Q: What does PBE give for the (110) surface of L10 MnGa (space group P4/mmm) (15.3 Å film)?
A: The net spin moment is 1.36 μB per atom.

Q: What does r2SCAN give for a Nb substitutional on Ti in cubic Ba2 O6 Sn1 Ti1 (space group Fm-3m) (1-in-4 replacement)?
A: The ΔE_sub is 2.15 eV.

Task: estimate the PBE+D3(BJ) result for an atomically thin sheet of rhombohedral Ga1 In1 S2 (space group R3m) (1 ML).
Answer: average nearest-neighbor distance 2.447 angstrom, thickness excluding van der Waals radii 4.951 angstrom and unit-cell parameter a 3.725 angstrom

Task: estimate the PBE+D3(BJ) result for V2CO2 (space group I-4m2).
Answer: E_f -1.23 eV/atom

Q: What does LDA give for monoclinic Ga1 In1 N3 Sc1 (space group P2_1)?
A: The mean bond length at the Sc site for 4-fold coordination is 2.078 angstrom.

Task: estimate the PBE result for the rhombohedral C2 Nb1 Si1 (11-20) surface (space group R3m) (4.8 Å slab).
Answer: surface energy 1.74 J m-2

Task: estimate the r2SCAN result for orthorhombic Ge1 Hf1 O8 Si1 Sn1 (space group Pmmm) (remark: doubtful: the cell and its end members may not have kept one structure).
Answer: alloy formation enthalpy from the Pmmm parent compounds SnGe2SiO8 and SnHf2SiO8 58.22 meV per atom

Task: estimate the PBE+D3(BJ) result for the (11-20) surface of In2BAs3 (space group P3m1) (8.1 Å film) (remark: doubtful: it includes the strain energy of another functional's geometry).
Answer: surface energy 0.33 J m-2

Q: What does SevenNet-l3i5 (machine-learned potential) give for orthorhombic Ni2 Pd3 Pt1 Si3 (space group Amm2)?
A: The V/N is 13.4 Å^3/atom.

Task: estimate the PBE result for a neutral In vacancy (site 2 of 3) in monoclinic Al1 In3 N4 (space group Pm) (32-atom simulation cell).
Answer: mean radial displacement of the defect's first coordination shell (positive outward) 0.123 angstrom and largest displacement of a host atom 0.248 angstrom

Q: What does PBEsol give for monoclinic Al2 Cu1 Rh1 (space group C2/m) (remark: without LO-TO splitting)?
A: The highest-frequency Γ mode without LO–TO splitting is 375 cm-1.

Task: estimate the PBE0@PBE result for a sheet of HfSSe (space group P2/m) (2 layers).
Answer: calculated Eg (direct) 2.118 eV

Q: What does PBEsol give for SrB6 (space group Pm-3m)?
A: The unit-cell parameter a is 4.173 angstrom, the mass density is 3.485 g/cm3, the average nearest-neighbor distance is 1.887 angstrom and the shortest nearest-neighbor distance is 1.690 angstrom.
Experiment gives it a = 4.2 Å (CaB6 type (D21)) and a density of 3.43 g/cm³ (cubic).

Task: estimate the LDA result for an atomically thin sheet of monoclinic Pt1 Se8 Sn3 (space group C2/m) (1 ML).
Answer: calculated VBM–CBM gap 0.83 eV

Q: What does PBE+D3(BJ) give for Br substituting for S (site 1 of 3) in WMoS3Te (space group P-6m2) (1 in 18)?
A: The ΔE_sub is 1.90 eV.

Q: What does PBEsol give for a P substitutional on Se in a sheet of hafnium(IV) selenide (HfSe2) (doped with 3.12% phosphorus)?
A: The density of electronic states g(E) within roughly 0.4 eV on either side of the Fermi level is 0.182 states/eV per atom.